| compound | case | method | remark | result |
|---|---|---|---|---|
| parallel bilayer of CdI2-type ZnBr2 on ZrSe2 in AbC CaB stacking | stacking listed bottom to top, anions in uppercase, layers strained to a common in-plane lattice constant | HSE06-D3(BJ) on r2SCAN+rVV10 geometries | not checked against measurements; sensitive to the layer spacing, which this method didn't relax | ΔE_stack vs. AbC AbC 98.54 meV per unit cell |
| Mo atom inserted into amorphous Hf2Si2O5N2 | net charge +2, mean of per-cell minimum-energy sites | r²SCAN | this method missed its lab check; a learned potential made the glass | d_min(Mo–X), X = any neighbouring atom 2.10 angstrom |
| adsorbate-free Cu(111) | C atom (bonded to 3 H and C; one of 2 alike) of intact adsorbed AlMe2(OiPr), adsorbate coverage of 0.67 per nm² | RPBE ΔSCF on r2SCAN+rVV10 geometries | its lab check passed, but had no case like this | C 1s core-level binding energy relative to EF (calibrated against one experimental peak) 284.38 eV |
| adsorbate-free Ta(110) | F atom (in F3Si; bonded to Si, and to Ta of the surface; one of 2 alike) of reacted SiF4 (split into F3Si (on Ta) and F (on Ta)), adsorbate coverage of 0.81 per nm² | PBEsol ΔSCF on r2SCAN+rVV10 geometries | not checked against measurements; other products may be lower | F 1s binding energy shift relative to F bonded to Si in gas-phase SiF4 (work function of the adsorbate-free surface added) -3.78 eV |
| a Ge dangling bond (backed by two Si and one Ge) near the interface of SiO2 on relaxed Si0.75Ge0.25(001) | 1.4 Å into the Si0.75Ge0.25 from interface 1, total charge 0, reaction: Ge• + HF → Ge-F + H | r2SCAN+rVV10 | one path at one site in one model; the released atom ends up bonded, not free; not checked against measurements | initial-state energy relative to the isolated neutral dangling bond and gas-phase HF -0.32 eV; energy of the transition state with respect to the neutral dangling bond plus free HF 1.34 eV; EFS relative to neutral DB + HF(g) 0.23 eV |
| N dangling bond (backed by two Si) with added H near the interface of SiO2 on Si3N4 (model 2) | in the amorphous Si3N4, 1.6 Å away from interface 2 | HSE06 | one site in one model; a lower structure may be missing; not checked against measurements | E_bind of H (isolated-atom reference, positive = stable against loss of the atom), same charge 0 with and without the atom 4.92 eV; energy required to remove the H atom to a free atom, with the Fermi level at the VBM of amorphous Si3N4 4.92 eV; H binding energy with EF at midgap of a-Si3N4 (free-atom reference, positive = bound) 3.80 eV; energy released on binding a free H atom, with the Fermi level at the conduction-band minimum of amorphous Si3N4 1.58 eV |
| single adsorbed gold atom on (111)-oriented rhodium strained 3% in biaxial tension | - | PBEsol | - | nearest Rh neighbor distance in the transition-state geometry of the most favorable hop 2.58 angstrom; Δz from the clean surface's topmost atom, at the saddle point of the hop with the lowest activation energy 2.11 angstrom; q_Bader(TS), lowest-barrier hop -0.17 e; abs(ms) of the adatom from Hirshfeld partitioning, saddle point of the lowest-barrier hop 0.00 Bohr magnetons |
| O vacancy holding one H in amorphous In-La oxide (In:La = 5:1) | average over sites | DD-PBE0 | a learned potential made the glass; not checked against measurements; in r2SCAN it would probably ionise first at some sites | minimum one-step migration barrier of H from a metal cation to a lattice oxygen, giving OH, in the +1 charge state 1.27 eV; lowest barrier for a single H hop between metal atoms, charge state +1 2.28 eV |
| a (110) superlattice of rock-salt MgO and ZnO | 2 and 2 cation planes in turn, stress-free, space group Pmmn, pseudocubic axes a ≤ b | PBEsol on r2SCAN+rVV10 geometries | not checked against measurements | average magnesium Born charge along a 2.12 e; mean Born charge of magnesium in the b direction 2.12 e; average c-axis Born charge of magnesium 1.98 e; average zinc Born charge along a 2.20 e; mean Born charge of zinc in the b direction 2.20 e; average c-axis Born charge of zinc 2.37 e |
| Ga-on-As substitution close to the interface of a pseudomorphic In0.5Ga0.5As layer on InP(001) | distance into In0.5Ga0.5As from interface 1: 1.0 Å, first coordination shell of 1 Ga and 3 In | TASK | one site in one model; one charge is only metastable; not converged with the cell's size; the same calculation in HSE06 missed its lab check | defect transition level (+2/+1) above EV of In0.5Ga0.5As -0.45 eV; defect transition level (+1/0) above EV of In0.5Ga0.5As -0.21 eV |
| reaction AlH3(N(CH3)3)* → AlH3* + N(CH3)3* on Al-terminated Al3Ta(110) precovered with 17.9 Ta per nm² | periodic surface cell of 1.4 square nanometres | rev-vdW-DF2 | this method missed its lab check on clean surfaces' barriers; further bonds break past the saddle | apparent activation energy relative to the gas-phase reactant -3.26 eV; ΔΔE_TS (covered − clean, each vs. gas phase) -2.24 eV |
| F-terminated amorphous HfO2 (6.7 F nm⁻²) | surface Hf atom (bonded to 4 O and 2 F, and to N of the adsorbate; 3.3 Å below the adsorbate-free surface's top heavy atom) beside intact adsorbed N2H4, adsorbate coverage of 0.84 per nm² | r2SCAN+rVV10 | one small patch, and a learned potential made the glass; the surface is metastable, as it has a lower form; a bond of the surface opens | minimum Hf–O bond length 1.99 angstrom; longest Hf–O bond length 2.18 angstrom; minimum Hf–F bond length 2.11 angstrom; longest Hf–F bond length 2.12 angstrom; surface–adsorbate Hf–N bond length 2.46 angstrom |